Simulation summary

Crystal; Method; Remark; Bond dissociation enthalpy at 298 K [kJ/mol]
gas-phase reaction ZnCl(O2CH) → ZnCl + O2CH; CCSD(T)//PBE0-D3(BJ); "not checked against measurements; a large T1 diagnostic; the program warned about an electronic state"; 453.8